Simulation summary

Formula, Symmetry, Case, Theory, Remark, "Ratio of step energies (this one's per length to that of the B step (close-packed, with a triangular microfacet))", Step formation energy per length (extrapolated to an isolated step from terraces 5.7 to 12.0 Å wide) [meV/Å]
Ni, Fm-3m, "A-type step on the (111) surface, no reconstruction, monolayer-high", RPBE on rescaled PBEsol geometries, the same calculation in r2SCAN+rVV10 missed its lab check, 1.09, 142.1